With HSEsol, we obtain for ordered SnS0.5Se0.5Te (space group P3m1) (-1% equibiaxial strain in (0001)) a density of states within about 0.2 eV of the Fermi level of 0.140 states/eV per atom.

Calculations on As3Ga5N2 (space group R3m) with r²SCAN+SOC yield a density of states within about 0.2 eV of the Fermi level of 0.084 states/eV per atom.